DFT results

## non-crystalline InGaZnO₄ formed by cooling at 270 kelvin per picosecond, O atom (bonded to 1 In and 2 Ga; 3.24 Å from the defect) at interstitial H (charge +1; as a hydroxyl; nearest metals Zn at 2.4 Å, In at 2.6 Å, Ga at 2.6 Å, In at 2.8 Å and In at 2.9 Å)
DFT-r2SCAN results
remark: not checked against measurements; a learned potential made the glass; without the cell's charged background, about 0.2 eV higher per unit of positive charge; with the core hole its sign may differ
initial-state O 1s binding-energy shift (relative to its element's mean in the defect-free film): -0.05 eV
initial-state O 1s binding-energy shift (relative to the same atom without the defect): 0.18 eV